We ran r2SCAN+U on FeBrO<sub>2</sub> (space group P2/c, monoclinic) and found that its hole mass (along b) is 0.32 m_e, its hole mass (at 16° from the normal to the ab plane) is 1.0 m_e and its hole mass (at 16° from a) is 2.8 m_e.